DFT results

| Compound | System | Functional | Bader charge of the reacting Co atom at the transition state [e] | Bader charge of the reacting C atom at the transition state [e] |
|---|---|---|---|---|
| bare Co(0001) | reaction Co(C5H5)(CO)* → Co(C5H5)* + CO* (further dissociation; following CoCp(CO)2 → Co(C5H5)(CO)* + CO*; the grafted Co is bonded to four Co of the surface), 0.84 nm² cell | r²SCAN+rVV10 | 0.47 | 0.73 |